{"formula": "(11-20)-oriented Ru5Pt surface", "sg": "No. 187", "case": "6.8 Å thick film", "xc": "DFT (r2SCAN)", "mean density of states in a window of roughly ±0.2 eV centred on E_F [states/eV per atom]": 1.263}
{"formula": "Sn3Ge5Se2Te6", "sg": "No. 8", "case": "neutral missing Se atom (next to 3 Ge and 3 Sn), 48-atom simulation cell", "xc": "DFT (r2SCAN)", "mean outward relaxation of the nearest neighbours around the defect [angstrom]": -0.400, "maximum displacement of a host atom from its unrelaxed position [angstrom]": 1.859}
{"formula": "SrPdIn", "sg": "No. 187", "case": "neutral missing Sr atom, 36-atom cell, chemical potentials of the pure elements", "xc": "DFT (r2SCAN)", "remark": "doubtful", "formation energy [eV]": 2.89}
{"formula": "Sr3Ti2SnO9", "sg": "No. 164", "case": "neutral Sn-on-Ti antisite, 30-atom simulation cell", "xc": "DD-r2SCANH", "calculated largest spacing between adjacent energy levels near the Fermi level [eV]": 4.984, "calculated energy separation between the highest filled and lowest empty states [eV]": 4.984}
{"formula": "(11-20)-oriented Cu6InSn surface", "sg": "No. 187", "case": "8.1 Å thick film", "xc": "hybrid DFT (HSE06)", "remark": "doubtful", "work function [eV]": 4.12}
{"formula": "(110)-oriented Y2PtIn surface", "sg": "No. 123", "case": "12.5 Å thick film", "xc": "rMS-RPBEl", "work function [eV]": 3.23}
{"formula": "Mg2Zn4S5N", "sg": "No. 8", "case": "middle dopant pair", "xc": "r2SCAN+D3(BJ)", "calculated largest spacing between adjacent energy levels near the Fermi level [eV]": 2.710, "calculated energy separation between the highest filled and lowest empty states [eV]": 0.000}
{"formula": "ZrCo2Zn", "sg": "No. 123", "case": "neutral Zr-on-Zn antisite, 32-atom cell, chemical potentials of the pure elements", "xc": "DFT (LDA)", "remark": "doubtful: it includes the strain energy of another functional's geometry", "formation energy [eV]": 0.01}